Calculated properties

compound, space group, case, theory, volume per atom [Å^3/atom]
Cu2CoCrO4, "C2/m, #12", -1.2% (001) biaxial strain, PET-OMat-S (machine-learned potential), 10.6